Simulation summary

r2SCAN gives LuPdTl (space group P6̄2m) a ratio of the density of states at the Fermi level to its mean on the fuller side of 1.41 and a mean density of states on the fuller side of 0.49 per eV per atom.
r2SCAN predicts that Zr₅Sn₃C (space group P6₃/mcm) has a ratio of the density of states at the Fermi level to its mean on the fuller side of 0.98 and a mean density of states on the fuller side of 0.65 per eV per atom.
r2SCAN predicts that TiW (space group Fd3̄m) has a ratio of the density of states at the Fermi level to its mean on the fuller side of 1.19 and a mean density of states on the fuller side of 1.16 per eV per atom.
r2SCAN predicts that Zr5CSb3 (space group P63/mcm) has a ratio of the density of states at the Fermi level to its mean on the fuller side of 1.16 and a mean density of states on the fuller side of 0.60 per eV per atom.